Calculated properties

Formula & Symmetry & System & Method & Remark & CBM effective mass [m_e] \\
\hline
Mo$_2$SSe$_3$ & P-3m1, trigonal & - & DFT (LDA) & - & 0.57 \\
LaOBiS2 & P4/nmm & - & r²SCAN+rVV10 & - & 0.24 \\
AlIn$_2$Sc$_3$N$_6$ & C2/m, monoclinic & - & DFT-PBE & - & 0.58 \\
Ge$_2$PBr & - & 2D slab, -1% biaxial strain in its plane & DFT-r2SCAN & doubtful & 0.38 \\
ScCuSe$_2$ & I-42d, tetragonal & - & DFT-PBEsol & - & 1.13 \\
MoWO$_6$ & Amm2, orthorhombic & +3.38% shear strain between [010] and [001] & DFT-PBE & doubtful & 0.44 \\
MoW$_3$S$_8$ & Imm2, orthorhombic & +1.6% biaxial strain in the (010) plane & PBE+D3(BJ) & - & 0.56 \\
Ga4TeSeS2 & P3m1 & +0.8% biaxial strain in the (0001) plane & vdW-DF2 & doubtful: the gap is so narrow that the bands may be inverted & 0.11 \\